Simulation summary

[GGA-PBEsol] Mg2Rh, (110) film, about 11 Å thick: lattice constant a = 4.472 Å, lattice constant b = 10.07 Å, mean distance to the nearest neighbour = 2.632 Å, height between the outermost atoms = 9.049 Å